r²SCAN+rVV10 predicts that a-Ba17.8Al15.1Si8.2B4.6O35.9N18.5 (remark: a learned potential made the glass) has a harmonic vibrational heat capacity per unit mass at 100 K of 0.201 J g⁻¹ K⁻¹, a harmonic vibrational heat capacity per unit mass at 150 K of 0.281 J g⁻¹ K⁻¹, a harmonic vibrational heat capacity per unit mass at 200 K of 0.346 J g⁻¹ K⁻¹, a harmonic vibrational heat capacity per unit mass at 250 K of 0.397 J g⁻¹ K⁻¹, a harmonic vibrational heat capacity per unit mass at room temperature of 0.438 J g⁻¹ K⁻¹ and a harmonic vibrational heat capacity per unit mass at 400 K of 0.496 J g⁻¹ K⁻¹. r²SCAN+rVV10 gives amorphous Ge27Te73 (remark: a learned potential made the glass) a harmonic vibrational heat capacity per unit mass at 500 K of 0.219 J g⁻¹ K⁻¹ and a harmonic vibrational heat capacity per unit mass at 600 K of 0.219 J g⁻¹ K⁻¹. r²SCAN+rVV10 gives amorphous indium-selenium (13 at.% In and 87 at.% Se) (remark: a learned potential made the glass) a harmonic vibrational heat capacity per unit mass at 100 K of 0.221 J g⁻¹ K⁻¹, a harmonic vibrational heat capacity per unit mass at 150 K of 0.256 J g⁻¹ K⁻¹, a harmonic vibrational heat capacity per unit mass at 200 K of 0.272 J g⁻¹ K⁻¹, a harmonic vibrational heat capacity per unit mass at 250 K of 0.281 J g⁻¹ K⁻¹, a harmonic vibrational heat capacity per unit mass at room temperature of 0.286 J g⁻¹ K⁻¹ and a harmonic vibrational heat capacity per unit mass at 400 K of 0.291 J g⁻¹ K⁻¹. r²SCAN+rVV10 predicts that a-Si26.8B12O40.4N20.8 (remark: a learned potential made the glass; the cells have voids) has a harmonic vibrational heat capacity per unit mass at 100 K of 0.239 J g⁻¹ K⁻¹, a harmonic vibrational heat capacity per unit mass at 150 K of 0.393 J g⁻¹ K⁻¹, a harmonic vibrational heat capacity per unit mass at 200 K of 0.531 J g⁻¹ K⁻¹, a harmonic vibrational heat capacity per unit mass at 250 K of 0.651 J g⁻¹ K⁻¹, a harmonic vibrational heat capacity per unit mass at room temperature of 0.755 J g⁻¹ K⁻¹ and a harmonic vibrational heat capacity per unit mass at 400 K of 0.917 J g⁻¹ K⁻¹. r²SCAN+rVV10 gives a-In2O3 (remark: a learned potential made the glass) a harmonic vibrational heat capacity per unit mass at 100 K of 0.165 J g⁻¹ K⁻¹, a harmonic vibrational heat capacity per unit mass at 150 K of 0.238 J g⁻¹ K⁻¹, a harmonic vibrational heat capacity per unit mass at 200 K of 0.292 J g⁻¹ K⁻¹, a harmonic vibrational heat capacity per unit mass at 250 K of 0.331 J g⁻¹ K⁻¹, a harmonic vibrational heat capacity per unit mass at room temperature of 0.359 J g⁻¹ K⁻¹ and a harmonic vibrational heat capacity per unit mass at 400 K of 0.392 J g⁻¹ K⁻¹. r²SCAN+rVV10 predicts that amorphous silicon-tellurium-selenium (40 at.% Si, 8 at.% Te and 52 at.% Se) (remark: a learned potential made the glass) has a harmonic vibrational heat capacity per unit mass at 100 K of 0.218 J g⁻¹ K⁻¹, a harmonic vibrational heat capacity per unit mass at 150 K of 0.275 J g⁻¹ K⁻¹, a harmonic vibrational heat capacity per unit mass at 200 K of 0.312 J g⁻¹ K⁻¹, a harmonic vibrational heat capacity per unit mass at 250 K of 0.337 J g⁻¹ K⁻¹, a harmonic vibrational heat capacity per unit mass at room temperature of 0.353 J g⁻¹ K⁻¹ and a harmonic vibrational heat capacity per unit mass at 400 K of 0.371 J g⁻¹ K⁻¹. r²SCAN+rVV10 predicts that amorphous Al49Zr20K17B14 oxide (remark: a learned potential made the glass) has a harmonic vibrational heat capacity per unit mass at 100 K of 0.261 J g⁻¹ K⁻¹, a harmonic vibrational heat capacity per unit mass at 150 K of 0.393 J g⁻¹ K⁻¹, a harmonic vibrational heat capacity per unit mass at 200 K of 0.501 J g⁻¹ K⁻¹, a harmonic vibrational heat capacity per unit mass at 250 K of 0.588 J g⁻¹ K⁻¹, a harmonic vibrational heat capacity per unit mass at room temperature of 0.657 J g⁻¹ K⁻¹ and a harmonic vibrational heat capacity per unit mass at 400 K of 0.754 J g⁻¹ K⁻¹. r²SCAN+rVV10 predicts that amorphous arsenic-tellurium (27 at.% As and 73 at.% Te) (remark: a learned potential made the glass) has a harmonic vibrational heat capacity per unit mass at 100 K of 0.178 J g⁻¹ K⁻¹, a harmonic vibrational heat capacity per unit mass at 150 K of 0.199 J g⁻¹ K⁻¹, a harmonic vibrational heat capacity per unit mass at 200 K of 0.207 J g⁻¹ K⁻¹, a harmonic vibrational heat capacity per unit mass at 250 K of 0.212 J g⁻¹ K⁻¹, a harmonic vibrational heat capacity per unit mass at room temperature of 0.214 J g⁻¹ K⁻¹ and a harmonic vibrational heat capacity per unit mass at 400 K of 0.216 J g⁻¹ K⁻¹. r²SCAN+rVV10 gives a-(Si0.9Ge0.1)O2 (remark: a learned potential made the glass) a harmonic vibrational heat capacity per unit mass at 100 K of 0.249 J g⁻¹ K⁻¹, a harmonic vibrational heat capacity per unit mass at 150 K of 0.390 J g⁻¹ K⁻¹, a harmonic vibrational heat capacity per unit mass at 200 K of 0.508 J g⁻¹ K⁻¹, a harmonic vibrational heat capacity per unit mass at 250 K of 0.608 J g⁻¹ K⁻¹, a harmonic vibrational heat capacity per unit mass at room temperature of 0.693 J g⁻¹ K⁻¹ and a harmonic vibrational heat capacity per unit mass at 400 K of 0.822 J g⁻¹ K⁻¹. r²SCAN+rVV10 gives a-Si21.4B11.7Al4.5O53.1N9.4 (remark: a learned potential made the glass) a harmonic vibrational heat capacity per unit mass at 100 K of 0.262 J g⁻¹ K⁻¹, a harmonic vibrational heat capacity per unit mass at 150 K of 0.418 J g⁻¹ K⁻¹, a harmonic vibrational heat capacity per unit mass at 200 K of 0.554 J g⁻¹ K⁻¹, a harmonic vibrational heat capacity per unit mass at 250 K of 0.671 J g⁻¹ K⁻¹, a harmonic vibrational heat capacity per unit mass at room temperature of 0.771 J g⁻¹ K⁻¹ and a harmonic vibrational heat capacity per unit mass at 400 K of 0.926 J g⁻¹ K⁻¹. r²SCAN+rVV10 gives amorphous Si95Mg5 oxynitride with 16% N (remark: a learned potential made the glass; the cells have voids) a harmonic vibrational heat capacity per unit mass at 500 K of 0.972 J g⁻¹ K⁻¹ and a harmonic vibrational heat capacity per unit mass at 600 K of 1.04 J g⁻¹ K⁻¹. r²SCAN+rVV10 gives a-Bi-La-Hf-O (cation ratio Bi:La:Hf = 54:26:20) (remark: a learned potential made the glass) a harmonic vibrational heat capacity per unit mass at 100 K of 0.135 J g⁻¹ K⁻¹, a harmonic vibrational heat capacity per unit mass at 150 K of 0.182 J g⁻¹ K⁻¹, a harmonic vibrational heat capacity per unit mass at 200 K of 0.216 J g⁻¹ K⁻¹, a harmonic vibrational heat capacity per unit mass at 250 K of 0.240 J g⁻¹ K⁻¹, a harmonic vibrational heat capacity per unit mass at room temperature of 0.256 J g⁻¹ K⁻¹ and a harmonic vibrational heat capacity per unit mass at 400 K of 0.276 J g⁻¹ K⁻¹.